Within HSE06 + Boltzmann transport with a constant mean free path, YCoGa5 [P4/mmm] (r2SCAN structure) (remark: the same calculation in r2SCAN missed its lab check; the mean Hall coefficient's sign depends on the scattering that is assumed) is found to have a 295 K ordinary Hall coeff. (low field, B along a, − for electrons, + for holes) of 1.99 ×10⁻¹⁰ m³/C, a low-field ordinary Hall coefficient RH at 295 K for B ∥ c of -2.16 ×10⁻¹⁰ m³/C and an ordinary RH at 295 K (low-field limit, directional average, negative if electron-like) of 0.609 ×10⁻¹⁰ m³/C.
orthorhombic Mg2Au [Pnma, orthorhombic] (r²SCAN geometry, b < a < c setting) was studied in r2SCAN + spin-orbit coupling + Boltzmann transport with a constant relaxation time (remark: the same calculation in r2SCAN missed its lab check on Hall coefficients for a constant mean free path; a component's sign depends on the scattering that is assumed), where its 295 K ordinary Hall coeff. (low field, B along a, − for electrons, + for holes) equals 0.506 ×10⁻¹⁰ m³/C, its weak-field ordinary Hall coefficient at 295 K with the magnetic field along the b axis equals 0.491 ×10⁻¹⁰ m³/C, its low-field ordinary Hall coefficient RH at 295 K for B ∥ c equals 1.31 ×10⁻¹⁰ m³/C and its ordinary RH at 295 K (low-field limit, directional average, negative if electron-like) equals 0.769 ×10⁻¹⁰ m³/C.
Heusler Ni2ZrGa (cell and coordinates from the r²SCAN meta-GGA) was studied in LAK + Boltzmann transport with a constant relaxation time (remark: the same calculation in r2SCAN missed its lab check on Hall coefficients for a constant mean free path; the lattice has imaginary phonons at 295 K in one or more functionals; the mean Hall coefficient's sign depends on the scattering that is assumed), where its ordinary low-field Hall coefficient RH at 295 K (negative for electrons) equals 0.427 ×10⁻¹⁰ m³/C.
Within r2SCAN + Boltzmann transport with a constant relaxation time, orthorhombic SrNi2P4 [Fddd, orthorhombic] (r2SCAN-relaxed structure, a < b < c) (remark: this method missed its lab check on Hall coefficients for a constant mean free path) is found to have a 295 K ordinary Hall coeff. (low field, B along a, − for electrons, + for holes) of 0.929 ×10⁻¹⁰ m³/C, a weak-field ordinary Hall coefficient at 295 K with the magnetic field along the b axis of -5.36 ×10⁻¹⁰ m³/C, a low-field ordinary Hall coefficient RH at 295 K for B ∥ c of 4.48 ×10⁻¹⁰ m³/C and an ordinary RH at 295 K (low-field limit, directional average, negative if electron-like) of 0.019 ×10⁻¹⁰ m³/C.
Within r2SCAN + Boltzmann transport with a constant mean free path, hexagonal HfPtAl [P-62c, hexagonal] (cell and coordinates from the r²SCAN meta-GGA) (remark: this method missed its lab check; so anisotropic that a polycrystal's value can lie far from the mean) is found to have a 295 K ordinary Hall coeff. (low field, B along a, − for electrons, + for holes) of 3.36 ×10⁻¹⁰ m³/C, a low-field ordinary Hall coefficient RH at 295 K for B ∥ c of 21.9 ×10⁻¹⁰ m³/C and an ordinary RH at 295 K (low-field limit, directional average, negative if electron-like) of 9.54 ×10⁻¹⁰ m³/C.
Within r2SCAN + spin-orbit coupling + Boltzmann transport with a constant relaxation time, orthorhombic LaAuAl [Pnma, orthorhombic] (r2SCAN-optimized geometry with lattice parameters b < c < a) (remark: the same calculation in r2SCAN missed its lab check on Hall coefficients for a constant mean free path) is found to have a 295 K ordinary Hall coeff. (low field, B along a, − for electrons, + for holes) of 5.89 ×10⁻¹⁰ m³/C, a weak-field ordinary Hall coefficient at 295 K with the magnetic field along the b axis of -3.38 ×10⁻¹⁰ m³/C, a low-field ordinary Hall coefficient RH at 295 K for B ∥ c of 3.78 ×10⁻¹⁰ m³/C and an ordinary RH at 295 K (low-field limit, directional average, negative if electron-like) of 2.10 ×10⁻¹⁰ m³/C.
Within r2SCAN + Boltzmann transport with a constant mean free path, BaIrGe3 [I4mm] (r2SCAN structure) (remark: this method missed its lab check; the mean Hall coefficient's sign depends on the scattering that is assumed; the bands' parts of the mean Hall coefficient nearly cancel, so unequal scattering could change even its sign) is found to have a 295 K ordinary Hall coeff. (low field, B along a, − for electrons, + for holes) of -1.39 ×10⁻¹⁰ m³/C, a low-field ordinary Hall coefficient RH at 295 K for B ∥ c of 2.76 ×10⁻¹⁰ m³/C and an ordinary RH at 295 K (low-field limit, directional average, negative if electron-like) of -0.004 ×10⁻¹⁰ m³/C.
CaAu [Cmcm] (r2SCAN structure, axes a < c < b) was studied in HSE06 + Boltzmann transport with a constant relaxation time (remark: the same calculation in r2SCAN missed its lab check on Hall coefficients for a constant mean free path; a component's sign depends on the scattering that is assumed), where its 295 K ordinary Hall coeff. (low field, B along a, − for electrons, + for holes) equals -0.489 ×10⁻¹⁰ m³/C, its weak-field ordinary Hall coefficient at 295 K with the magnetic field along the b axis equals -0.091 ×10⁻¹⁰ m³/C, its low-field ordinary Hall coefficient RH at 295 K for B ∥ c equals 0.235 ×10⁻¹⁰ m³/C and its ordinary RH at 295 K (low-field limit, directional average, negative if electron-like) equals -0.115 ×10⁻¹⁰ m³/C.
orthorhombic ZrCuSi [Pnma, orthorhombic] (r²SCAN geometry, b < a < c setting) was studied in r2SCAN + Boltzmann transport with a constant relaxation time (remark: this method missed its lab check on Hall coefficients for a constant mean free path), where its 295 K ordinary Hall coeff. (low field, B along a, − for electrons, + for holes) equals 3.65 ×10⁻¹⁰ m³/C, its weak-field ordinary Hall coefficient at 295 K with the magnetic field along the b axis equals 4.21 ×10⁻¹⁰ m³/C, its low-field ordinary Hall coefficient RH at 295 K for B ∥ c equals 2.70 ×10⁻¹⁰ m³/C and its ordinary RH at 295 K (low-field limit, directional average, negative if electron-like) equals 3.52 ×10⁻¹⁰ m³/C.
Within HSE06 + Boltzmann transport with a constant relaxation time, B2 LaMg [Pm-3m, cubic] (cell and coordinates from the r²SCAN meta-GGA) (remark: the same calculation in r2SCAN missed its lab check on Hall coefficients for a constant mean free path) is found to have an ordinary low-field Hall coefficient RH at 295 K (negative for electrons) of -1.25 ×10⁻¹⁰ m³/C.
Within PBEsol + Boltzmann transport with a constant relaxation time, MoPt [Pmma] (r2SCAN structure, axes b < a < c) (remark: the same calculation in r2SCAN missed its lab check on Hall coefficients for a constant mean free path; so anisotropic that a polycrystal's value can lie far from the mean) is found to have a 295 K ordinary Hall coeff. (low field, B along a, − for electrons, + for holes) of 3.60 ×10⁻¹⁰ m³/C, a weak-field ordinary Hall coefficient at 295 K with the magnetic field along the b axis of 5.96 ×10⁻¹⁰ m³/C, a low-field ordinary Hall coefficient RH at 295 K for B ∥ c of 1.57 ×10⁻¹⁰ m³/C and an ordinary RH at 295 K (low-field limit, directional average, negative if electron-like) of 3.71 ×10⁻¹⁰ m³/C.
hexagonal BaAg5 [P6/mmm, hexagonal] (cell and coordinates from the r²SCAN meta-GGA) was studied in r2SCAN + Boltzmann transport with a constant relaxation time (remark: this method missed its lab check on Hall coefficients for a constant mean free path; a component's sign depends on the scattering that is assumed; so anisotropic that a polycrystal's value can lie far from the mean), where its 295 K ordinary Hall coeff. (low field, B along a, − for electrons, + for holes) equals 0.784 ×10⁻¹⁰ m³/C, its low-field ordinary Hall coefficient RH at 295 K for B ∥ c equals -4.93 ×10⁻¹⁰ m³/C and its ordinary RH at 295 K (low-field limit, directional average, negative if electron-like) equals -1.12 ×10⁻¹⁰ m³/C.
Within PBEsol + Boltzmann transport with a constant mean free path, half-Heusler MgAuSn [F-43m, cubic] (cell and coordinates from the r²SCAN meta-GGA) (remark: the same calculation in r2SCAN missed its lab check) is found to have an ordinary low-field Hall coefficient RH at 295 K (negative for electrons) of 2.24 ×10⁻¹⁰ m³/C.
Within PBEsol + Boltzmann transport with a constant mean free path, YGe3 [Cmcm] (r2SCAN structure, axes c < a < b) (remark: the same calculation in r2SCAN missed its lab check; so anisotropic that a polycrystal's value can lie far from the mean) is found to have a 295 K ordinary Hall coeff. (low field, B along a, − for electrons, + for holes) of -1.73 ×10⁻¹⁰ m³/C, a weak-field ordinary Hall coefficient at 295 K with the magnetic field along the b axis of 3.14 ×10⁻¹⁰ m³/C, a low-field ordinary Hall coefficient RH at 295 K for B ∥ c of 1.82 ×10⁻¹⁰ m³/C and an ordinary RH at 295 K (low-field limit, directional average, negative if electron-like) of 1.08 ×10⁻¹⁰ m³/C.
rock-salt TaC [Fm-3m] was studied in r2SCAN + Boltzmann transport with electron-phonon scattering (remark: this method missed its lab check on Hall coefficients for a constant mean free path; the phonons aren't converged), where its ordinary low-field Hall coefficient RH at 295 K (negative for electrons) equals -1.07 ×10⁻¹⁰ m³/C and its μ_Hall (T = 295 K, e-ph scattering only) equals 5.1 cm²/(V s).
Within r2SCAN + spin-orbit coupling + Boltzmann transport with a constant relaxation time, rhombohedral La3Pd4 [R-3, rhombohedral] (cell and coordinates from the r²SCAN meta-GGA) (remark: the same calculation in r2SCAN missed its lab check on Hall coefficients for a constant mean free path; the mean Hall coefficient's sign depends on the scattering that is assumed; so anisotropic that a polycrystal's value can lie far from the mean) is found to have a 295 K ordinary Hall coeff. (low field, B along a, − for electrons, + for holes) of 0.980 ×10⁻¹⁰ m³/C, a low-field ordinary Hall coefficient RH at 295 K for B ∥ c of 6.31 ×10⁻¹⁰ m³/C and an ordinary RH at 295 K (low-field limit, directional average, negative if electron-like) of 2.76 ×10⁻¹⁰ m³/C.
Within PBEsol + Boltzmann transport with a constant relaxation time, tetragonal SrOs2P2 [I4/mmm, tetragonal] (cell and coordinates from the r²SCAN meta-GGA) (remark: the same calculation in r2SCAN missed its lab check on Hall coefficients for a constant mean free path) is found to have a 295 K ordinary Hall coeff. (low field, B along a, − for electrons, + for holes) of 3.41 ×10⁻¹⁰ m³/C, a low-field ordinary Hall coefficient RH at 295 K for B ∥ c of -7.17 ×10⁻¹⁰ m³/C and an ordinary RH at 295 K (low-field limit, directional average, negative if electron-like) of -0.116 ×10⁻¹⁰ m³/C.
hexagonal SrAg5 [P6/mmm, hexagonal] (cell and coordinates from the r²SCAN meta-GGA) was studied in PBEsol + Boltzmann transport with a constant mean free path (remark: the same calculation in r2SCAN missed its lab check), where its 295 K ordinary Hall coeff. (low field, B along a, − for electrons, + for holes) equals -1.01 ×10⁻¹⁰ m³/C, its low-field ordinary Hall coefficient RH at 295 K for B ∥ c equals -2.79 ×10⁻¹⁰ m³/C and its ordinary RH at 295 K (low-field limit, directional average, negative if electron-like) equals -1.61 ×10⁻¹⁰ m³/C.
Within r2SCAN + Boltzmann transport with a constant mean free path, B2 SrCd (cell and coordinates from the r²SCAN meta-GGA) (remark: this method missed its lab check; the bands' parts of the mean Hall coefficient nearly cancel, so unequal scattering could change even its sign) is found to have an ordinary low-field Hall coefficient RH at 295 K (negative for electrons) of 0.730 ×10⁻¹⁰ m³/C.
tetragonal PdBe12 [I4/mmm, tetragonal] (cell and coordinates from the r²SCAN meta-GGA) was studied in PBEsol + Boltzmann transport with a constant mean free path (remark: the same calculation in r2SCAN missed its lab check; a component's sign depends on the scattering that is assumed), where its 295 K ordinary Hall coeff. (low field, B along a, − for electrons, + for holes) equals 4.36 ×10⁻¹⁰ m³/C, its low-field ordinary Hall coefficient RH at 295 K for B ∥ c equals 1.06 ×10⁻¹⁰ m³/C and its ordinary RH at 295 K (low-field limit, directional average, negative if electron-like) equals 3.26 ×10⁻¹⁰ m³/C.
Li2AuSn [F-43m] was studied in r2SCAN + Boltzmann transport with electron-phonon scattering (remark: this method missed its lab check on Hall coefficients for a constant mean free path), where its ordinary low-field Hall coefficient RH at 295 K (negative for electrons) equals 2.29 ×10⁻¹⁰ m³/C and its μ_Hall (T = 295 K, e-ph scattering only) equals 23 cm²/(V s).
hexagonal CaZnSi [P63/mmc, hexagonal] (cell and coordinates from the r²SCAN meta-GGA) was studied in PBEsol + Boltzmann transport with a constant relaxation time (remark: the same calculation in r2SCAN missed its lab check on Hall coefficients for a constant mean free path; the mean Hall coefficient's sign depends on the scattering that is assumed), where its 295 K ordinary Hall coeff. (low field, B along a, − for electrons, + for holes) equals 6.74 ×10⁻¹⁰ m³/C, its low-field ordinary Hall coefficient RH at 295 K for B ∥ c equals 97.0 ×10⁻¹⁰ m³/C and its ordinary RH at 295 K (low-field limit, directional average, negative if electron-like) equals 36.8 ×10⁻¹⁰ m³/C.
hexagonal Hf5NiSn3 [P63/mcm, hexagonal] (cell and coordinates from the r²SCAN meta-GGA) was studied in LAK + Boltzmann transport with a constant mean free path (remark: the same calculation in r2SCAN missed its lab check; a component's sign depends on the scattering that is assumed; so anisotropic that a polycrystal's value can lie far from the mean), where its 295 K ordinary Hall coeff. (low field, B along a, − for electrons, + for holes) equals -0.856 ×10⁻¹⁰ m³/C, its low-field ordinary Hall coefficient RH at 295 K for B ∥ c equals -0.335 ×10⁻¹⁰ m³/C and its ordinary RH at 295 K (low-field limit, directional average, negative if electron-like) equals -0.682 ×10⁻¹⁰ m³/C.
Within r2SCAN + spin-orbit coupling + Boltzmann transport with a constant relaxation time, tetragonal TlTe [I4/mcm, tetragonal] (cell and coordinates from the r²SCAN meta-GGA) (remark: the same calculation in r2SCAN missed its lab check on Hall coefficients for a constant mean free path; without dispersion, so weakly bound layers or chains may lie too far apart; a component's sign depends on the scattering that is assumed; so anisotropic that a polycrystal's value can lie far from the mean) is found to have a 295 K ordinary Hall coeff. (low field, B along a, − for electrons, + for holes) of -12.5 ×10⁻¹⁰ m³/C, a low-field ordinary Hall coefficient RH at 295 K for B ∥ c of 47.2 ×10⁻¹⁰ m³/C and an ordinary RH at 295 K (low-field limit, directional average, negative if electron-like) of 7.36 ×10⁻¹⁰ m³/C.